First-principles data

water-solvated [WO2(OH)2(H2O)2] complex, six-coordinate, distorted octahedral, singlet spin state | ωB97M-V/SMD//B3LYP-D4 with no outer waters | W–O(oxo) WBI 1.66 | Wiberg bond order of the W–hydroxide bond 0.75 | WBI for the W–O_water bond 0.20